- Pb1 S1 Se1 Sn1(10-10) slab in R-3m, 6.0 Å slab: WC (remark: doubtful: it includes the strain energy of another functional's geometry) E_surf 0.48 J/m²
- CoPt5 in P-62m, (10-10) surface, 4.1 Å film: DFT-HSE06 calculated band gap Eg 0.00 eV